{"formula": "monoclinic ZrO2", "sg": "P2_1/c", "case": "yttrium on the zirconium site adjacent to titanium on the zirconium site (YZr–TiZr), charge 0, spin 1/2, about C1 symmetry, nucleus: Zr with 7 O at 2.01 to 2.35 Å, 2.19 Å from the atom with the most spin", "xc": "DD-PBE0 on HSE06 geometries", "remark": "a lower, rearranged state exists; the isotropic part lacks core polarization", "⁹¹Zr dipolar hyperfine term T (A∥ = a_iso + 2T) [MHz]": -0.70}